Simulation summary

Task: estimate the r2SCAN result for Ba1 Mn6 O12 (C2/m, No. 12).
Answer: formation energy -2.2 eV/atom

Q: What does HSE06 give for Ca6 Hf1 O8 (Fm-3m, No. 225)?
A: The formation energy is -3.2 eV/atom.

Q: What does HSE06 give for S2 Se1 Zn3 (P3m1, No. 156)?
A: The formation energy is -0.9 eV/atom.

Task: estimate the HSE06+D3 result for As1 Ca3 P2 (P-62m, No. 189).
Answer: formation energy -1.3 eV/atom

Task: estimate the r2SCAN result for HfZnAl2 (P4/mmm).
Answer: formation energy -0.4 eV/atom

Task: estimate the r2SCAN result for As2 La3 Se1 (Immm, No. 71).
Answer: formation energy -2.0 eV/atom

Task: estimate the r2SCAN result for Hg1 Ni1 O2 (R-3m, No. 166).
Answer: formation energy -0.8 eV/atom

Task: estimate the r2SCAN0 result for Ba1 F8 Y2 (C2/m, No. 12).
Answer: formation energy -4.5 eV/atom

Q: What does r2SCAN give for Hf2 N4 Zr3 (C2/m, No. 12)?
A: The formation energy is -1.7 eV/atom.

Task: estimate the r2SCAN+rVV10 result for Hf3 Na1 S6 (P-3m1, No. 164).
Answer: formation energy -1.8 eV/atom

Task: estimate the r2SCAN result for CsHgIn6 (P4/mmm).
Answer: formation energy -0.2 eV/atom

Q: What does HSE06 give for Cd1 Hg2 Mg1 Te4 (I-42m, No. 121)?
A: The formation energy is -0.5 eV/atom.

Task: estimate the r2SCAN+rVV10 result for wakefieldite (YVO4).
Answer: formation energy -3.3 eV/atom

Q: What does r2SCAN give for Cs1 Sb1 Se2 (P21/c, No. 14)?
A: The formation energy is -0.8 eV/atom.

Task: estimate the r2SCAN result for Pb8Ti8O23 (Pm).
Answer: formation energy -2.5 eV/atom

Q: What does r2SCAN give for Fe1 Mn7 (Im-3m, No. 229)?
A: The formation energy is 0.1 eV/atom.

Task: estimate the rev-vdW-DF2 result for As1 Sb4 Se7 (P-3m1, No. 164).
Answer: formation energy -0.2 eV/atom

Q: What does r2SCAN+rVV10 give for As4 In1 Te7 (P-3m1, No. 164)?
A: The formation energy is 0.0 eV/atom.

Task: estimate the r2SCAN+rVV10 result for Ge1 Sc2 Se1 (I41/amd, No. 141).
Answer: formation energy -1.5 eV/atom

Q: What does rev-vdW-DF2 give for Ga2 Se2 Te1 (Cc, No. 9)?
A: The formation energy is -0.5 eV/atom.

Task: estimate the r2SCAN result for FeNiPt2 (P4/mmm).
Answer: formation energy -0.3 eV/atom

Task: estimate the r2SCAN result for Tm3Sc2Al3O12 (Ia-3d).
Answer: formation energy -3.7 eV/atom

Q: What does r2SCAN give for Al1 Cs1 O2 (Fd-3m, No. 227) (spin-unpolarized)?
A: The formation energy is -2.8 eV/atom.

Task: estimate the r2SCAN+rVV10 result for Ba2 Bi4 In3 (Cmce, No. 64).
Answer: formation energy -0.6 eV/atom